First-principles data

Compound & Symmetry & Theory & r2SCAN band gap with spin-orbit coupling [eV] \\
\hline
(HBr)2(HI) & Cmc21 & r²SCAN+SOC & 3.80 \\